Computed values

Within HSE06, a Cd-for-Au substitution (Cd_Au) in Sr3Pt7Au2 (#12) (1/6 substitution) is found to have a substitution energy of -0.3 eV.
A neutral Cu antisite on the In site (Cu_In) in MgCuIn4 (#140) (24 atoms/cell) was studied in r2SCAN (remark: doubtful: a label or description may not fit the structure that was computed), where its mean outward shift of the defect site's first shell of neighbours equals -0.147 Å.
Within r2SCAN, a Cl-for-O substitution (Cl_O) in lanthanum vanadate (#88) (with 12.5% chlorine) is found to have a net spin moment of the cell of 1 μB and a largest spin moment on one atom of 0.758 μB.
Within r2SCAN, a neutral Hf antisite on the Rh site (Hf_Rh) (site 1 of 2) in HfNbRh6 (#123) (32 atoms/cell) is found to have a density of states within about 0.4 eV of the Fermi level of 0.655 states/eV per atom.
a La2ScGe2(100) slab (#127) (d_slab = 14.9 Å) was studied in PBEsol, where its surface energy equals 1.3 J/m2.
Ni3Pd3AgBi (Amm2) was studied in r2SCAN, where its computed band gap equals 0.0 eV.
LaY5As6 (#12) was studied in SevenNet-0 (machine-learned potential) (remark: without LO-TO splitting), where its highest zone-center phonon equals 177 cm-1.
The (10-10) surface of Mg3Y3RhPd2 (P-62m) (12.6 Å film) was studied in HSE06, where its density of states within about 0.2 eV of the Fermi level equals 0.558 states/eV per atom.
A neutral vacancy on the Ru sublattice (V_Ru) in RuFeP4 (#10) (24-atom cell, chemical potentials of the pure elements) was studied in PBEsol, where its formation energy equals 4.0 eV.
A Mg-for-Ti substitution (Mg_Ti) (next to 6 Pt, 4 Ti and 2 Zn) in Ti3Pt2Zn (#51) (1/12 substitution) was studied in r2SCAN, where its density of states within about 0.4 eV of the Fermi level equals 0.651 states/eV per atom, its spin polarisation near the Fermi level equals 11.70 %, its net spin moment of the cell equals 6.923 μB and its largest spin moment on one atom equals 0.689 μB.
a MgAg3ZnGa(100) slab (#11) (d_slab = 22.2 Å) was studied in PET-OMat-S (machine-learned potential), where its surface energy equals 0.8 J/m2.
a Fe3Co2Ni(110) slab (#99) (d_slab = 6.9 Å) was studied in HISS (remark: doubtful), where its work function equals 3.9 eV.
An Al-for-Sn substitution (Al_Sn) (site 2 of 3) in AuCu2Sn3 (#164) (1/18 substitution) was studied in r2SCAN, where its density of states within about 0.4 eV of the Fermi level equals 0.314 states/eV per atom.
FePt5 (#12) was studied in SCAN+rVV10, where its density of states within about 0.4 eV of the Fermi level equals 0.857 states/eV per atom, its spin polarisation near the Fermi level equals -14.02 % and its largest spin moment on one atom equals 3.466 μB.
Within r2SCAN, a Zn-for-Al substitution (Zn_Al) in Sr3TiAl2O9 (#164) (1/6 substitution) is found to have a lattice constant a of 5.443 Å, a lattice constant c of 6.675 Å, a mean distance from the doped site to its 6 nearest neighbours of 1.994 Å and a change in volume per atom of 1.322 %.
A Sb-for-Ag substitution (Sb_Ag) in Ag3NO3Se (#161) (1/12 substitution) was studied in HSE06, where its substitution energy equals 0.8 eV.
Within r²SCAN+rVV10, a ScCo4Sn2Ge4(001) slab (#121) (d_slab = 8.3 Å) is found to have a work function of 5.0 eV.
Within PBEsol+DMFT, a Sn-for-Ni substitution (Sn_Ni) (4-fold site) in CuNi5Se8 (#216) (with 20% tin) is found to have a largest lasting moment of a d shell in the paramagnet of 0.254 μB and a largest instantaneous moment of a d shell of 1.114 μB.
A neutral Se vacancy (site 1 of 6) in Cd7Se6Te (R3m) (42-atom cell) was studied in HSE03, where its computed widest gap near the Fermi level equals 0.629 eV and its computed gap between filled and empty levels equals 0.629 eV.
a CaPdBi(100) slab (#62) (d_slab = 7.4 Å) was studied in r2SCAN, where its mean distance to the nearest neighbour equals 2.762 Å, its distance between the film's outermost nuclei equals 7.141 Å and its shortest distance between two atoms equals 2.709 Å.
an Y2SiSe(11-20) slab (#166) (d_slab = 8.1 Å) was studied in r2SCAN, where its density of states within about 0.2 eV of the Fermi level equals 0.314 states/eV per atom.
NiAlNO (#129) was studied in PBEsol, where its density of states within about 0.2 eV of the Fermi level equals 0.508 states/eV per atom, its shear modulus (Hill average) equals 57.39 GPa, its Young's modulus (Hill average) equals 156.7 GPa, its elastic constant C11 equals 333.3 GPa, its elastic constant C12 equals 189.1 GPa and its elastic constant C13 equals 142.1 GPa.
A Bi-for-Sn substitution (Bi_Sn) in GeSiCSn (#26) (1/8 substitution) was studied in PBEsol, where its density of states within about 0.4 eV of the Fermi level equals 0.135 states/eV per atom.
Within HSE06, C substituting for P (site 1 of 2) in Al5P2As2Sb (R3m) (1 in 8) is found to have a computed gap between filled and empty levels of 0.000 eV.